* Si(110), with one H on each top Si atom, etch step (*Si)(*SiH)SiCl2 → the surface without it + SiCl2(g) (SiCl2 leaving; once the site has reacted with 1 HCl), 1.25 nm² cell: r2SCAN+rVV10 change in the cell's outward dipole (at the transition state, from the surface before the step) 0.13 e Å, change in the cell's outward dipole (after the step, with any gaseous product gone, from the surface before the step) 0.19 e Å
* silylated a-SiO2 (OSiMe3: 2.1 nm⁻², OH: 2.1 nm⁻²), etch step (*O)3Si(OSi(CH3)3) + HF(g) → (*O)3SiF + Si(CH3)3(OH)(g) (HF replacing OSi(CH3)3), Si site with initial Si-O bond lengths of 1.59, 1.61, 1.65 and 1.65 Å, cleavage of the 1.59 Å bond, 1.45 nm² surface cell: r2SCAN+rVV10 (remark: one patch of a glass that a learned potential made; one site of one small amorphous model) change in the cell's outward dipole (after the step, with any gaseous product gone, from the surface before the step) -0.16 e Å
* H-terminated Ge(111) (one H per surface Ge atom), etch step (*Ge)SiH2F + H(g) → *Ge• + SiH3F(g) (H• breaking the last Si-Ge back bond, from the Si side), computational cell spanning 1.25 nm² in the surface plane: r2SCAN+rVV10 change in the cell's outward dipole (after the step, with any gaseous product gone, from the surface before the step) 0.04 e Å
* Si0.5Ge0.5(100)(2×1) with two H per dimer (one on each atom), etch step F2(g) → F (on the site's neighbour Ge) + F (on the site's neighbour Ge), with the surface's Ge-Ge parted (the first reaction of F2 near the Si-Ge back bond of (*Ge)(*GeH)(*Si)SiH), at a site with one Si that starts bonded to H at 1.49, Si at 2.36, Ge at 2.40 and Ge at 2.45 Å, 1.22 nm² cell: r2SCAN+rVV10 (remark: one random arrangement of the alloy) change in the cell's outward dipole (with the products adsorbed, from the surface before the step) -0.38 e Å
* NH2/NH-terminated β-Si3N4(0001) (6.0 NH2/nm², 6.0 NH/nm²), etch step (*N)2(*NH)Si(OCH3) + HF(g) → (*N)2SiF(OCH3)···*NH2 (HF adding across the Si-N back bond (to *NH)), computational cell spanning 1.50 nm² in the surface plane: r2SCAN+rVV10 change in the cell's outward dipole (with the products adsorbed, from the surface before the step) -0.10 e Å